Calculated properties

Compound & Symmetry & Case & Theory & Remark & Formation energy [eV/atom] \\
\hline
Ti$_{3}$PdAl$_{2}$ & Cmmm & - & SevenNet-0 (machine-learned potential) & - & -0.53 \\
CaMg$_{5}$Ga$_{2}$ & Immm & - & BEEF-vdW & doubtful: it includes the strain energy of another functional's geometry & -0.17 \\
Gd$_{2}$YZn$_{6}$Al$_{6}$ & Fmmm & - & DFT (r2SCAN) & - & -0.46 \\
ordered PbSe$_{0.5}$Te$_{0.5}$ & Imma & - & DFT (r2SCAN) & - & -0.58 \\
Ni$_{3}$CuAl$_{6}$ & P3m1 & - & DFT (LDA) & - & -0.57 \\
CrWTiHf$_{2}$N$_{5}$ & Imm2 & - & DFT (r2SCAN) & doubtful & -1.33 \\
Ta$_{3}$W$_{3}$C$_{2}$N$_{4}$ & P3m1 & - & DFT (PBEsol) & - & -0.80 \\
Cu$_{2}$InSn & Pmmn & - & hybrid DFT (HSE06) & doubtful: it includes the strain energy of another functional's geometry & -0.01 \\
Ce$_{4}$Cu$_{4}$O$_{4}$TeS$_{3}$ & I4mm & - & DFT (PBEsol) & - & -1.93 \\
Ba2Sr2Pd2Au & R3m & - & DFT (r2SCAN) & - & -0.53 \\
MnTe2 & P-3m1 & sheet, 1 layer & r²SCAN+rVV10 & - & -0.32 \\
ZnCdHg$_{8}$S$_{4}$Se$_{6}$ & C222 & - & SCAN+rVV10 & doubtful: it includes the strain energy of another functional's geometry & -0.31 \\
Hf3Zr2ScCoBi2 & Ama2 & - & r²SCAN+rVV10 & - & -0.37 \\
ZrSn$_{3}$Se$_{8}$ & P2/m & - & r²SCAN+D3(BJ)-ATM & - & -0.67 \\
strontium metaniobate & C2/m & - & DFT (PBEsol) & - & -2.96 \\
Sr$_{4}$Ni$_{4}$Sn$_{2}$Si$_{3}$Ge$_{3}$ & Cm & - & DFT (LDA) & doubtful: it includes the strain energy of another functional's geometry & -0.57 \\